{"formula": "neodymium orthovanadate (NdVO4)", "sg": "P6222, hexagonal", "measured": "NdVO4 (zircon, I41/amd): optical gap 3.72 eV (single crystal, 298 K, direct, from Urbach-edge fit, optical absorption)", "xc": "r2SCAN meta-GGA", "remark": "4f levels left out", "calculated VBM–CBM gap [eV]": 3.72}